formula  symmetry  case  functional  remark  result
orthorhombic Cu5 S2 Te1  Cmc2$_{1}$  element: Cu, temperature: 600, vacancies: 0  PET-MAD corrected by r2SCAN, by classical dynamics  -  log Cu tracer diffusivity (or upper bound) in the defect-free crystal at 600 K -5.17 log₁₀ of cm²/s; activation energy of copper self-diffusion in the defect-free crystal from molecular dynamics with a DFT-corrected interatomic potential 0.23 eV
Cu6Fe2SnS8  P-4m2  -  PET-OMat corrected by r2SCAN, by classical dynamics  an upper limit  log Cu tracer diffusivity (or upper bound) in the defect-free crystal at 600 K -8.46 log₁₀ of cm²/s; log₁₀ Cu-ion conductivity (or upper bound) of the defect-free crystal at 600 K from MD with a DFT-corrected potential -3.69 S/cm
rhombohedral Cu5 S3 Te1  R3m  element: Cu, temperature: 600, vacancies: 0  PET-MAD corrected by r2SCAN, by classical dynamics  -  log Cu tracer diffusivity (or upper bound) in the defect-free crystal at 600 K -5.49 log₁₀ of cm²/s; activation energy of copper self-diffusion in the defect-free crystal from molecular dynamics with a DFT-corrected interatomic potential 0.21 eV